Simulation summary

Zr4Cr3C2N5 (#160)
functional: DFT (LDA)
density of electronic states g(E) within roughly 0.4 eV on either side of the Fermi level: 0.474 states/eV per atom
spin polarization near the Fermi level: 29.17 %
largest local spin magnetic moment μ_spin: 2.244 μB

Ir2As5O12 (C2/m)
functional: DFT (r2SCAN)
density of electronic states g(E) within roughly 0.4 eV on either side of the Fermi level: 0.310 states/eV per atom
spin polarization near the Fermi level: -6.39 %
largest local spin magnetic moment μ_spin: 0.429 μB

Cd4La3LuPd8 (#166)
functional: DFT-PBEsol
density of electronic states g(E) within roughly 0.4 eV on either side of the Fermi level: 0.487 states/eV per atom

C4N5S3 (#2), under an applied pressure of 4 GPa
functional: rev-vdW-DF2
density of electronic states g(E) within roughly 0.4 eV on either side of the Fermi level: 0.151 states/eV per atom

Sn4Si3 (#160)
functional: MS-B86bl
density of electronic states g(E) within roughly 0.4 eV on either side of the Fermi level: 0.113 states/eV per atom

TlInZn2Bi2 (#8)
functional: hybrid DFT (HSE06)
density of electronic states g(E) within roughly 0.4 eV on either side of the Fermi level: 0.347 states/eV per atom

La3Ir7Pd2 (#166)
functional: PBEsol+SOC
density of electronic states g(E) within roughly 0.4 eV on either side of the Fermi level: 0.848 states/eV per atom

WCo2Pt (I-4m2), spins alternating (100) planes
functional: OFR2
density of electronic states g(E) within roughly 0.4 eV on either side of the Fermi level: 1.074 states/eV per atom
largest local spin magnetic moment μ_spin: 0.891 μB

Sc4CSeS (Imma)
functional: DFT-PBEsol
density of electronic states g(E) within roughly 0.4 eV on either side of the Fermi level: 0.584 states/eV per atom

V2Ta3Nb2C7 (#160), +2.4% [0001] uniaxial strain
functional: DFT-PBEsol
density of electronic states g(E) within roughly 0.4 eV on either side of the Fermi level: 0.408 states/eV per atom
energy relative to the unstrained structure: 8.030 meV/atom
uniaxial stress (+ tensile, − compressive): 10.28 GPa

CoNi5S8 (F-43m), +0.8% uniaxial strain along [110]
functional: WC
density of electronic states g(E) within roughly 0.4 eV on either side of the Fermi level: 0.595 states/eV per atom

ZrMoSi2C4 (#156), P3m1 site ordering, fraction of unlike pairs = 20%
functional: AM05
remark: doubtful: the average over energy may be far from the value at the Fermi level itself, and can even change the other way
density of electronic states g(E) within roughly 0.4 eV on either side of the Fermi level: 0.357 states/eV per atom

Cd3N2 (cadmium nitride) (#12)
functional: DFT (LDA)
density of electronic states g(E) within roughly 0.4 eV on either side of the Fermi level: 0.092 states/eV per atom

Mn4FeRu3Ni4Al4 (#215), at the lattice parameters of Mn4FeRu3Ni4Ga4
functional: BEEF-vdW
density of electronic states g(E) within roughly 0.4 eV on either side of the Fermi level: 0.676 states/eV per atom
spin polarization near the Fermi level: 61.18 %
largest local spin magnetic moment μ_spin: 3.078 μB

SrY2S3 (P-3m1), P3m1 order with 33% unlike pairs
functional: r2SCAN-L
remark: doubtful: a label or description may not fit the structure that was computed
density of electronic states g(E) within roughly 0.4 eV on either side of the Fermi level: 0.365 states/eV per atom

Nb3SnS6 (P6322)
functional: hybrid DFT (HSE06)
density of electronic states g(E) within roughly 0.4 eV on either side of the Fermi level: 0.248 states/eV per atom

Mn13Co2 (C2/m)
functional: DFT (r2SCAN)
remark: doubtful
density of electronic states g(E) within roughly 0.4 eV on either side of the Fermi level: 0.744 states/eV per atom
spin polarization near the Fermi level: -14.93 %
largest local spin magnetic moment μ_spin: 3.886 μB

Ta2W2S7Te (P3m1)
functional: revTPSS
density of electronic states g(E) within roughly 0.4 eV on either side of the Fermi level: 0.409 states/eV per atom

Fe2Cr3O8 (R3m)
functional: optB88-vdW
density of electronic states g(E) within roughly 0.4 eV on either side of the Fermi level: 0.727 states/eV per atom
spin polarization near the Fermi level: 20.90 %
largest local spin magnetic moment μ_spin: 3.666 μB

Fe13Ge3 (#221)
functional: MS1
density of electronic states g(E) within roughly 0.4 eV on either side of the Fermi level: 0.804 states/eV per atom
spin polarization near the Fermi level: -20.93 %
largest local spin magnetic moment μ_spin: 2.463 μB

V6MnCo (#65)
functional: hybrid DFT (HSE06)
density of electronic states g(E) within roughly 0.4 eV on either side of the Fermi level: 0.643 states/eV per atom

GePb8C3 (#156), +0.5% biaxial strain parallel to (0001)
functional: rev-vdW-DF2
density of electronic states g(E) within roughly 0.4 eV on either side of the Fermi level: 0.433 states/eV per atom
energy relative to the unstrained structure: 0.246 meV/atom
average of the two in-plane principal stresses (tension taken as positive): 0.463 GPa

AgTiSnS4 (#74), +2% [001] uniaxial strain
functional: v2-sregTM
density of electronic states g(E) within roughly 0.4 eV on either side of the Fermi level: 0.321 states/eV per atom

Mn3NiAl4 (#12)
functional: SCAN+rVV10
density of electronic states g(E) within roughly 0.4 eV on either side of the Fermi level: 0.472 states/eV per atom
spin polarization near the Fermi level: -27.99 %
largest local spin magnetic moment μ_spin: 3.205 μB